- Ti2TaV3C4 (P-3m1), at 4 GPa: HSE06 volume 11.3 Å3/atom
- Ba₂LaCoO₆ (Fm-3m, no. 225): r²SCAN volume 14.6 Å3/atom